Simulation summary

At the r2SCAN+rVV10 level, EtNH2 adsorbed on Ru(0001), with a full layer of H in fcc hollows (adsorbed as the whole molecule, 0.99 per square nanometre) shows a shortest bond from adsorbate N to surface Ru of 2.38 Å.